First-principles data

r2SCAN gives C15 Co2Ti (Fd-3m, no. 227) a formation energy of -0.15 eV per atom.
PBEsol gives Ca8Zn6AlCd (Cmmm) a volume of 24.2 Å³ per atom.
PET-OMat-S (machine-learned potential) predicts that Ni2FeV (P4/mmm, no. 123) (+1% biaxial strain in the (001) plane, other dimensions held) has an energy relative to the unstrained cell of 2.641 meV/atom and a mean in-plane stress, positive in tension of 3.702 GPa.
r2SCAN gives TaCrW2C3 (R3m) a lattice constant a of 3.042 Å, a lattice constant c of 28.71 Å, a density of 13.79 g/cm³, a mean distance to the nearest neighbour of 2.090 Å, a shortest distance from C to its first shell of neighbours of 1.929 Å and a longest distance from C to its first shell of neighbours of 2.276 Å.